Calculated properties

an O vacancy near the interface of SiO2 on Si(001) (0.0 Å into the Si from interface 1, total charge 0, reaction: Si-Si + H2O → Si-OH + H-Si) was studied in r2SCAN+rVV10 + transition-state theory with a kT/h prefactor (remark: one path at one site in one model; may include a change elsewhere in the stack; an end point may not be fully relaxed; not checked against measurements), where its log10 of the zero-point-corrected forward rate per second (at 125 °C) equals -13.0, its log10 of the zero-point-corrected forward rate per second (at 400 °C) equals -2.2, its log10 of the zero-point-corrected reverse rate per second (at 125 °C) equals -15.8 and its log10 of the zero-point-corrected reverse rate per second (at 400 °C) equals -3.8.
Within scalar-relativistic Hartree-Fock, a neutral As atom interacting with a neutral Ru atom in vacuum (lowest-energy state found, separate α and β spatial orbitals) (remark: unlike r2SCAN's) is found to have a net number of unpaired spins (0.3 Å apart) of 3, a net number of unpaired spins (0.6 Å apart) of 3, a net number of unpaired spins (0.7 Å apart) of 3, a net number of unpaired spins (1.1 Å apart) of 3, a net number of unpaired spins (1.5 Å apart) of 3 and a net number of unpaired spins (1.6 Å apart) of 3.
Within rev-vdW-DF2//r2SCAN+rVV10, Mo(NtBu)2(NMe2)2 adsorbed on hydroxylated α-Al2O3(0001), with 15.3 bridging OH per nm² (intact molecule, surface coverage 0.73 nm^-2) (remark: not checked against measurements) is found to have an adsorption energy (negative if bound) of -0.89 eV.
Within r2SCAN, O-site N in amorphous In-Zn mixed oxide ([In]:[Zn] = 1:2) (in the 0 charge state, N bonding to Zn, Zn and In at 1.93, 2.00 and 2.14 Å, respectively) (remark: a learned potential made the glass) is found to have a Bader charge of that N of -1.16 e.
Within RPBE, HI on unpassivated RuAl(110) (coverage 1.00 per nm², reacted: split into I (on Ru) and H (on Ru), 1 I-H bond opened) (remark: the same calculation in r2SCAN+rVV10 missed its lab check; other products may be lower) is found to have a reactive adsorption energy from the gas (negative if exothermic) of -2.23 eV.
Within r2SCAN, thorium impurity at the CSL Σ9 (221)[1-10] symmetric tilt boundary in fcc iridium (0.89 nm² per solute atom) (remark: only its sign was checked against measurements) is found to have a Rice-Wang change in the work of separation per solute atom (negative if embrittling) (solute left where the cleavage finds it) of -2.02 eV and a change in the work of separation per area (solute left where the cleavage finds it) of -0.36 J/m².
Zn on Sn's site in rutile SnO2 [P42/mnm] was studied in DD-RSH-CAM (remark: the host's gap may be too wide), where its transition level above valence band (+2/0) equals 1.79 eV, its transition level below conduction band (+2/0) equals 2.35 eV, its transition level above valence band (0/-1) equals 2.04 eV, its transition level below conduction band (0/-1) equals 2.10 eV, its transition level above valence band (-1/-2) equals 2.61 eV and its transition level below conduction band (-1/-2) equals 1.54 eV.
B in place of one Si atom in the top plane of the Ni/Si-terminated NiSi(111) surface (axes b < a < c) was studied in r2SCAN+rVV10 on rescaled rev-vdW-DF2 geometries (remark: the same calculation in rev-vdW-DF2 missed its lab check on pure metals), where its substitution energy (B taken from gaseous BH3 minus 3/2 H2, Si returned to solid Si) equals -0.22 eV and its segregation energy (from the like site 4.9 Å deep, negative if this site is favored) equals -0.56 eV.
Within transition-state theory on optB88-vdW//r2SCAN+rVV10, the reaction MoCl5 → MoCl4* + Cl* at a full inhibitor layer of dichlorodimethylsilane (bound by SiMe2Cl2 → SiC2H6* + 2 Cl*; 2.0 per nm²) on pristine W(110) (surface cell area 1.48 nm², p = 10 Pa) (remark: not checked against measurements; an unconfirmed saddle; the inhibitors move aside, over an unknown barrier; with estimated vibrations) is found to have a log10 of the reverse rate constant in s⁻¹ (400 °C) of 8.2 and a log10 of the reaction probability per collision (400 °C) of 0.0.
atomic I on the Si-terminated C54-TiSi₂(111) surface precovered with 17.6 Si atoms/nm² (slab cell with a surface area of 1.36 nm²) was studied in rev-vdW-DF2 (remark: the surface itself rearranges; the layer rearranges into a lower form than its reference; the layer has a lower arrangement that the search missed; the search may have missed a lower arrangement of the layer), where its shortest bond from adsorbate I to surface Si equals 2.50 Å.
Within r2SCAN-D4/SMD//B3LYP-D4, the aqueous-phase F⁻ attack that cleaves the Si–N bond of the SiN_x model cluster Si(NH₂)₃-NHSi(OH)₃ (3 extra explicit H2O, [etchant] = 1 M, associative pathway) (remark: this method missed its lab check; ωB97M-V's Si-N barriers are far below those from measured etch rates) is found to have a Gibbs energy barrier at 25 °C (largest rise from the reactants or any minimum reached first) of 42.8 kJ/mol and a log10 of the Eyring rate per bond in s⁻¹ (25 °C, 1 mol/L of etchant) of 5.3.
An O vacancy (charge +1; the missing O was bonded to 3 Ga; nearest metals Ga at 1.9 Å, Ga at 2.3 Å, Ga at 2.9 Å, Ga at 3.2 Å and Ga at 3.5 Å) in Ga₂O₃ in the amorphous phase was studied in r2SCAN (remark: not checked against measurements; a learned potential made the glass; this form is never the stable one in HSE06), where its standard deviation of the whole ESR pattern from In, Ga and H hyperfine splittings equals 161.6 mT, its standard deviation of the whole ESR pattern from In, Ga and H hyperfine splittings (without the nucleus that adds most) equals 2.5 mT and its participation ratio of the spin (as a share of a cell of about 180 atoms) equals 0.017.
CCHCO* dissociation into CHC* and CO* on Co(0001) was studied in rev-vdW-DF2 (remark: not checked against measurements), where its reaction energy (each species adsorbed separately) equals -0.76 eV.
Within B2GP-PLYP-D3(BJ)//ωB97X-D3(BJ), the gas-phase EI fragmentation pathway NbF₅(CO) + e⁻ → [NbF₅]⁺ + CO + 2e⁻ (remark: not checked against measurements) is found to have a thermochemical threshold energy at 0 K of 13.60 eV.
The reaction N-H* + MoCl5 → N-MoCl4* + HCl at a full inhibitor layer of dichlorodimethylsilane (bound by SiMe2Cl2 + H* → SiC2H6Cl* + HCl; 2.6 per nm²) on amorphous Si₃N₄ film surface with NH₂ and NH site densities of 4.3 and 4.3 nm⁻², respectively (surface cell area 1.16 nm², p = 10 Pa) was studied in transition-state theory on rev-vdW-DF2//r2SCAN+rVV10 (remark: not checked against measurements; from a constrained structure, not a true saddle; its edge-sharing tetrahedra may be unusually reactive; one patch of a glass that a learned potential made; the slab has a lower form; with estimated vibrations), where its log10 of the reaction probability per collision (400 °C) equals -9.9.
Within r2SCAN+rVV10, a single Mg adatom on freestanding graphene with a four-atom hole (one C and its three neighbours) passivated by one H per rim atom (6 rim atoms) (adsorbed state, relaxed) is found to have a Bader charge of Mg of 0.92 e, a Hirshfeld moment of Mg of 0.79 μB, a net spin moment of 2 μB and a shortest Mg-C distance of 2.38 Å.
Within r2SCAN-D4//PBE0-D3(BJ), the gas-phase reaction Ga(Me-amd)3 → Ga(Me-amd)2 + Me-amd (Me-amd: N,N'-dimethylacetamidinato) (remark: not checked against measurements) is found to have a bond dissociation enthalpy at 298 K of 332.9 kJ/mol.
The reaction Ru(PhEt)(Et-chd·H)* + H2 → RuH(PhEt)* + Et-chd·H2 on Cu2O(100) with 5.6 bridging OH per nm² (a model of copper's native oxide), carrying the product of O-H* + Ru(PhEt)(Et-chd) → O-Ru(PhEt)(Et-chd·H)* (1.43 nm² cell, gas at 10 Pa) was studied in transition-state theory on HSE06-D3(BJ)//r2SCAN+rVV10 (remark: not checked against measurements; a lower path may exist; a spin crossing wasn't calculated; an unconfirmed saddle; its electronic state is in doubt; the path was followed in a higher electronic state; the saddle may be that of another motion; with estimated vibrations), where its log10 of the rate constant of the reaction from the adsorbed state in s⁻¹ (250 °C) equals 1.6.
the reaction cyclo[C(CHCH)CHCHCHCH]* → cyclo[C(CHC)CHCHCHCH]* + H* on Ni(111) was studied in r2SCAN+rVV10//rev-vdW-DF2 (remark: not checked against measurements), where its reaction energy (each species adsorbed separately) equals 0.05 eV.
a free-standing (011) film of 12 cation layers cut from polar orthorhombic (Pca21) Hf0.5Zr0.5O2 (polar axis c, Hf and Zr in alternate planes, 1×2 cell, with 1 × (O²⁻ added on the positive face and O²⁻ taken off on the negative face) per 75 Å² cell) was studied in r2SCAN+rVV10 (remark: not checked against measurements), where its mean cation Bader charge in cation layer 1 (counted from the polarization's positive face) equals 2.59 e, its mean cation Bader charge in cation layer 2 (counted from the polarization's positive face) equals 2.66 e, its mean cation Bader charge in cation layer 3 (counted from the polarization's positive face) equals 2.67 e, its mean cation Bader charge in cation layer 4 (counted from the polarization's positive face) equals 2.67 e, its mean cation Bader charge in cation layer 5 (counted from the polarization's positive face) equals 2.67 e and its mean cation Bader charge in cation layer 6 (counted from the polarization's positive face) equals 2.67 e.
the aqueous cleavage of the B-N bond of B(OH)2-NHBH2 (a cluster model of boron nitride) by F⁻ (3 further explicit waters, etchant at 1 mol/L, associative path) was studied in r2SCAN-D4/SMD//B3LYP-D4 (remark: this method missed its lab check), where its Gibbs energy barrier at 25 °C (largest rise from the reactants or any minimum reached first) equals 102.2 kJ/mol and its log10 of the Eyring rate per bond in s⁻¹ (25 °C, 1 mol/L of etchant) equals -5.1.
An O atom (bonded to C and Ti, and to Si of the surface) of intact adsorbed Ti(OMe)4 on amorphous SiO2 with 4.1 OH per nm² (coverage 0.69 per nm²) was studied in r2SCAN ΔSCF on r2SCAN+rVV10 geometries (remark: its lab check passed, but had no case like this; one small patch, and a learned potential made the glass; the surface is metastable, as it has a lower form), where its core-level O 1s binding energy (from the vacuum level of the adsorbate-free surface, calibrated to one measured line) equals 538.45 eV, its core-level O 1s binding-energy shift (relative to the substrate's own line) equals 0.24 eV, its initial-state part of the O 1s shift (relative to the substrate's own line) equals 0.51 eV and its final-state (screening) part of the O 1s shift (relative to the substrate's own line) equals -0.27 eV.
Migration of the zirconium interstitial in CuAu-I ordered InGaAs₂ [P-4m2, #115] (an ordered alloy, path: the lowest for long-range travel within one plane, charge +2) was studied in PBEsol (remark: not checked against measurements), where its lowest principal value of the saddle's elastic dipole less the ground state's orientation average (positive if it expands the crystal) equals -7.4 eV, its middle principal value of the saddle's elastic dipole less the ground state's orientation average (positive if it expands the crystal) equals -4.9 eV and its highest principal value of the saddle's elastic dipole less the ground state's orientation average (positive if it expands the crystal) equals -0.9 eV.
gaseous GeH2(NHMe) (name: dihydrido(methylamido)germanium) was studied in ωB97M-V//ωB97X-D3(BJ) (remark: not checked against measurements), where its adiabatic ionization energy equals 6.59 eV.